Simulation summary

Within PBEsol, tetragonal ordered Sn0.5Si0.5O2 in I-4 (+1.5% biaxial strain in the (001) plane) is found to have a V/N of 18.2 Å3/atom.

When Se (P3121) is measured, a = 4.364, c = 4.959 Å (grey, hexagonal (A8), 293 K) and the density is 4.79 g/cm³ (α, blue, hexagonal, 293 K). trigonal selenium was studied in r2SCAN+D3(BJ), where its lattice parameter a equals 4.316 Å and its mass per unit volume equals 4.855 g/cm^3.

Mn2Fe2Ni in I4mm was studied in r²SCAN, where its lattice parameter a equals 2.672 Å, its lattice constant c equals 18.19 Å, its mass per unit volume equals 7.165 g/cm^3, its avg. NN distance rNN equals 2.532 Å, its minimum distance from Fe to its nearest neighbors equals 2.451 Å and its longest Fe bond length in the first coordination shell equals 2.672 Å.

tetragonal ordered Rb0.5Na0.5MgP in P4mm was studied in SG4, where its CBM effective mass equals 0.19 m_e.

Within HSE06, TiNbMo3 in R3m is found to have a lowest zone-center optical phonon frequency (negative if imaginary) of 190.1 cm-1.

GaAlB2N4 in Amm2 was studied in PET-OMat-S (machine-learned potential), where its Debye temperature from elastic wave velocities equals 1019 K.

Within PBEsol, monoclinic ordered K0.5Na0.5AgC2N2 in P2/m is found to have a lattice parameter a of 6.824 Å, a unit-cell parameter b of 3.855 Å, a lattice constant c of 9.350 Å, a mass per unit volume of 2.635 g/cm^3, an avg. NN distance rNN of 1.551 Å and a lattice angle β of the conventional cell of 102.0 deg.

Na3TaSe4 in I-42m was studied in r²SCAN, where its ΔHf equals -1.14 eV/atom.

Sn2CN4 in Aea2 (-1.2% uniaxial strain along [001]) was studied in r²SCAN, where its static dielectric constant κ equals 10.2.

HfPt2In in P4/mmm was studied in PBEsol, where its ρ0λ within the basal plane equals 13.04 10⁻¹⁶ Ω m² and its product of resistivity and electron mean free path along the c direction equals 13.67 10⁻¹⁶ Ω m².

Within PBEsol, hexagonal tungsten tantalum titanium carbide (WTaTiC3) in P-6 is found to have a c33 of 760.4 GPa, a c44 of 94.56 GPa, a Poisson's ratio (Voigt–Reuss–Hill average) of 0.299, a longitudinal sound velocity vl (polycrystalline) of 6.452 km s⁻¹, an aggregate shear-wave velocity VS of 3.454 km s⁻¹ and a Debye temperature from elastic wave velocities of 520.9 K.

tetragonal Hf-Ta-Ag compound HfTaAg in P4/nmm was studied in SCAN, where its ΔHf equals -0.08 eV/atom.

trigonal Sc-Pd-In compound ScPd2In2 in P-3m1 was studied in LDA, where its N(E) within ~0.2 eV of EF equals 0.351 states/eV per atom.

Within r²SCAN, rhombohedral BaTa2As2O11 in R-3m (-2.4% biaxial strain in the (11-20) plane) (remark: without LO-TO splitting) is found to have a highest Γ-point phonon frequency of 1088 cm-1.

Within rSCAN, cubic Nb-Pd compound Nb3Pd in Pm-3n is found to have a ΔHf of -0.17 eV/atom.

Ta2Nb4Mo3W3 in Cm was studied in r²SCAN, where its mean Mo–neighbor distance (8 nearest neighbors) equals 2.784 Å and its mean W–neighbor distance (8 nearest neighbors) equals 2.794 Å.